| crystal | symmetry | system | functional | remark | result | experiment |
|---|---|---|---|---|---|---|
| Mo1 Ni1 P2 (10-10) | P63/mmc | thickness t = 5.8 Å | DFT (PBE) | - | workfunction 4.8 eV | - |
| Ga2 In1 N3 | P3m1 | - | HSE06@PBE | - | calculated maximum bandgap in the neighbourhood of the Fermi energy 1.431 eV; calculated energy separation between the highest filled and lowest empty states 1.431 eV | - |
| CoNiSi4 | P4/mmm | neutral Si vacancy, 24-atom cell, from the pure elements | DFT (PBEsol) | - | E_f 2.5 eV | - |
| Mo4 S1 Se7 | Pm | - | r2SCAN+D3(BJ) | - | calculated maximum bandgap in the neighbourhood of the Fermi energy 0.933 eV; calculated energy separation between the highest filled and lowest empty states 0.933 eV | - |
| C3 N1 Sc4 | Pm-3m | - | DFT (PBEsol) | - | N(E) within ~0.4 eV of E_F 0.570 states/eV per atom | - |
| Zr4C3N | Pm-3m | - | DFT (PBEsol) | - | cell volume per atom 12 Å³ per atom | - |
| cinnabar-type HgTe (10-10) | - | thickness t = 5.5 Å | DFT (PBE) | - | mean nearest-neighbour (NN) spacing 2.895 Å; film thickness measured between the outermost atomic centers 5.007 Å; shortest interatomic distance 2.797 Å | - |
| C1 Cr2 O1 | P-6m2 | - | DFT (PBE) | doubtful | cell volume per atom 8 Å³ per atom | - |
| InZrCN | P4/mmm | - | DFT (PBE) | - | a 3.271 Å; c 4.948 Å; theoretical density 7.276 g/cc; mean nearest-neighbour (NN) spacing 2.313 Å; shortest interatomic distance 2.313 Å | - |
| TiO2 | P6222 | neutral O interstitial, 27-atom cell | hybrid DFT (HSE06) | - | calculated maximum bandgap in the neighbourhood of the Fermi energy 4.382 eV; calculated energy separation between the highest filled and lowest empty states 4.382 eV | undoped TiO2 (phase not stated): band gap = 3.0 eV (bulk) |
| alpha′-CoFe (110) | - | thickness t = 6.0 Å | DFT (PBE) | - | N(E) within ~0.2 eV of E_F 0.782 states/eV per atom; spin polarization around the Fermi energy -54.59 %; largest single-site spin moment (m_max) 2.884 Bohr magnetons | - |
| delafossite AgCrO2 | R-3m | Hg substituting for Ag, 1 in 7 | DFT (PBE) | not the ground state | a 3.005 Å; c 19.13 Å; average distance from the impurity site to the 2 nearest atoms 2.391 Å; atomic volume change ΔΩ/Ω_0 1.361 % | - |